Calculations on the etch reaction HfF4(s) + 2 Hhfac(g) → HfF2(hfac)2(g) + 2 HF(g) of bulk solid HfF$_4$ [C2/c] with rev-vdW-DF2//r2SCAN+rVV10 (remark: only r2SCAN+rVV10 has a lab check's verdict) yield an overall reaction energy per atom removed of 1.68 eV.

With ωB97M-V//r2SCAN+rVV10, we obtain for the reaction Al* + 3 F* + Ga(NMe2)3(g) → Al vacancy + AlF2(NMe2)(g) + GaF(NMe2)2(g) at a top Al atom (originally bonded to 2 O and 2 F) on a-Al$_2$O$_3$ with an areal fluorine density of 7.2×10¹⁴ cm⁻² (1.11 nm² supercell) (remark: r2SCAN+rVV10 missed its lab check on which materials etch; one patch of a glass that a learned potential made; the surface is metastable, as it has a lower form) an overall reaction energy per atom removed of 3.32 eV.

With RPBE//r2SCAN+rVV10, we obtain for the reaction In* + 3 HCl(g) + CO(g) → In vacancy holding 3 H + InCl3(CO)(g) at a top In atom (originally bonded to 5 O) on clean bixbyite In$_2$O$_3$(111) (1.78 nm² supercell) (remark: not checked against measurements; the last uptake includes an O atom's return to its site) an overall reaction energy per atom removed of -1.70 eV.

With HSE06-D3(BJ)//r2SCAN+rVV10, we obtain for the etch reaction ZnO(s) + 2 CH3COOH(g) → Zn(CH3COO)2(g) + H2O(g) of bulk solid ZnO [P63mc] (remark: only r2SCAN+rVV10 has a lab check's verdict) an overall reaction energy per atom removed of 0.89 eV.

Calculations on the reaction Ag* + Cl* + CH4(g) → Ag vacancy + Ag(CH3)(g) + HCl(g) at a top Ag atom (originally bonded to 4 Cl) on AgCl(100) (1.81 nm² supercell) with RPBE//r2SCAN+rVV10 (remark: r2SCAN+rVV10 missed its lab check on which materials etch; the whole slab distorted, so it may not be the real surface) yield an overall reaction energy per atom removed of 2.33 eV.

With RPBE//r2SCAN+rVV10, we obtain for the reaction Hf* + 4 F* + 2 HCl(g) → Hf vacancy + HfF2Cl2(g) + 2 HF(g) at a top Hf atom (originally bonded to 6 F) on a-HfF$_4$ (1.39 nm² supercell) (remark: r2SCAN+rVV10 missed its lab check on which materials etch; one site of one small amorphous model) an overall reaction energy per atom removed of 1.14 eV.

With HSE06-D3(BJ)//r2SCAN+rVV10, we obtain for the reaction Sr* + 2 F* + 2 Hacac(g) → Sr vacancy + Sr(acac)2(g) + 2 HF(g) at a top Sr atom (originally bonded to 7 F) on SrF$_2$(111) (1.29 nm² supercell) (remark: r2SCAN+rVV10 missed its lab check on which materials etch) an overall reaction energy per atom removed of 5.57 eV.

Calculations on the reaction Zr* + 4 F* + 4 SiH4(g) → Zr vacancy + ZrH4(g) + 4 SiH3F(g) at a top Zr atom (originally bonded to already come out onto the surface, 6.4 Å from its site, and has 6 F) on fluorinated ($\bar{1}$11)-oriented slab of monoclinic ZrO$_2$ with 18.0 × 10¹⁴ fluorine atoms per cm² (restructured surface, 1.33 nm² supercell) with HSE06-D3(BJ)//r2SCAN+rVV10 (remark: r2SCAN+rVV10 missed its lab check on which materials etch; the surface has many rebuilt forms, and lower ones may exist; the surface is metastable, as it has a lower form) yield an overall reaction energy per atom removed of 7.40 eV.

Calculations on the reaction Sn* + 4 F* + 2 SiCl4(g) → Sn vacancy + SnF2Cl2(g) + 2 SiFCl3(g) at a top Sn atom (originally bonded to 5 O and 1 F) on SnO$_2$(110) (rutile, fluorinated, F coverage 9.3 nm⁻²) (1.29 nm² supercell) with r2SCAN+rVV10 (remark: this method missed its lab check on which materials etch; sensitive to the slab's thickness) yield an overall reaction energy per atom removed of 4.08 eV.

With RPBE//r2SCAN+rVV10, we obtain for the etch reaction CuCl2(s) + Hacac(g) → CuCl(acac)(g) + HCl(g) of bulk solid CuCl$_2$ [C2/m] (remark: only r2SCAN+rVV10 has a lab check's verdict) an overall reaction energy per atom removed of 0.40 eV.

With r2SCAN+rVV10, we obtain for the etch reaction ZnF2(s) + TMEDA(g) → ZnF2(TMEDA)(g) (TMEDA = tetramethylethylenediamine) of bulk solid ZnF$_2$ [P42/mnm] an overall reaction energy per atom removed of 0.91 eV.

With r2SCAN+rVV10, we obtain for the reaction In* + 3 F* + 3 HCOOH(g) → In vacancy + In(HCOO)3(g) + 3 HF(g) at a top In atom (originally bonded to 6 F) on InF$_3$(01$\bar{1}$2) (1.17 nm² supercell) (remark: this method missed its lab check on which materials etch) an overall reaction energy per atom removed of 3.55 eV.

With rev-vdW-DF2//r2SCAN+rVV10, we obtain for the reaction Ti* + 4 F* + 4 Hacac(g) → Ti vacancy + Ti(acac)4(g) + 4 HF(g) at a top Ti atom (originally bonded to 4 O and 2 F) on fluorinated anatase TiO$_2$(101) carrying 10.3 F/nm² (1.16 nm² supercell) (remark: r2SCAN+rVV10 missed its lab check on which materials etch) an overall reaction energy per atom removed of 4.58 eV.

With RPBE//r2SCAN+rVV10, we obtain for the reaction Zr* + 4 F* + 2 Hacac(g) → Zr vacancy + ZrF2(acac)2(g) + 2 HF(g) at a top Zr atom (originally bonded to 6 F) on amorphous ZrF4 (1.39 nm² cell) (remark: r2SCAN+rVV10 missed its lab check on which materials etch; one site of one small amorphous model) an overall reaction energy per atom removed of 1.64 eV.

Calculations on the etch reaction AlF3(s) + 3 C2H6(g) → Al(C2H5)3(g) + 3 HF(g) of bulk AlF3 [R-3c] with rev-vdW-DF2//r2SCAN+rVV10 (remark: only r2SCAN+rVV10 has a lab check's verdict) yield an overall reaction energy per atom removed of 8.82 eV.

With RPBE//r2SCAN+rVV10, we obtain for the etch reaction 1/2 Cu2O(s) + Hhfac(g) → Cu(hfac)(g) + 0.5 H2O(g) of bulk solid Cu$_2$O [Pn-3m] (remark: only r2SCAN+rVV10 has a lab check's verdict) an overall reaction energy per atom removed of 1.06 eV.

Calculations on the reaction La* + 3 Cl* + CH3COOH(g) → La vacancy + LaCl2(CH3COO)(g) + HCl(g) at a top La atom (originally bonded to 8 Cl) on LaCl3(10-10) (1.96 nm² cell) with r2SCAN+rVV10 (remark: this method missed its lab check on which materials etch) yield an overall reaction energy per atom removed of 4.63 eV.

Calculations on the reaction La* + 3 F* + 2 CO(g) → La vacancy + LaF3(CO)2(g) at a top La atom (originally bonded to 9 F) on LaF$_3$(0001) (1.33 nm² supercell) with RPBE//r2SCAN+rVV10 (remark: not checked against measurements) yield an overall reaction energy per atom removed of 2.67 eV.

With HSE06-D3(BJ)//r2SCAN+rVV10, we obtain for the reaction Al* + 3 F* + 2 HBr(g) → Al vacancy + AlFBr2(g) + 2 HF(g) at a top Al atom (originally bonded to 4 F and 2 O) on a-AlOF (restructured surface, 1.39 nm² supercell) (remark: r2SCAN+rVV10 missed its lab check on which materials etch; one site of one small amorphous model) an overall reaction energy per atom removed of 5.55 eV.

With RPBE//r2SCAN+rVV10, we obtain for the reaction Ga* + 3 F* + 3 CH3OH(g) → Ga vacancy + Ga(OCH3)3(g) + 3 HF(g) at a top Ga atom (originally bonded to 5 F) on fivefold site of GaF$_3$(01$\bar{1}$2) (2.01 nm² supercell) (remark: r2SCAN+rVV10 missed its lab check on which materials etch) an overall reaction energy per atom removed of 3.26 eV.

With r2SCAN+rVV10, we obtain for the etch reaction Rh(s) + HCOOH(g) → Rh(HCOO)(g) + 0.5 H2(g) of bulk rhodium [Fm-3m] an overall reaction energy per atom removed of 4.65 eV.

Calculations on the etch reaction ZnCl2(s) + TMEDA(g) → ZnCl2(TMEDA)(g) (TMEDA = tetramethylethylenediamine) of bulk solid ZnCl$_2$ [Pna21] with r2SCAN+rVV10 yield an overall reaction energy per atom removed of -0.37 eV.

Calculations on the etch reaction CuI(s) + pyridine(g) → CuI(py)(g) (py = pyridine) of bulk solid CuI [F-43m] with HSE06-D3(BJ)//r2SCAN+rVV10 (remark: only r2SCAN+rVV10 has a lab check's verdict) yield an overall reaction energy per atom removed of 0.97 eV.

With ωB97M-V//r2SCAN+rVV10, we obtain for the reaction Ga* + 3 F* + 3 CH3OH(g) → Ga vacancy + Ga(OCH3)3(g) + 3 HF(g) at a top Ga atom (originally bonded to 3 F and 2 O) on fluorinated beta-Ga$_2$O$_3$(010), 11.6 F/nm² (1.37 nm² supercell) (remark: r2SCAN+rVV10 missed its lab check on which materials etch; the surface is metastable, as it has a lower form) an overall reaction energy per atom removed of 5.70 eV.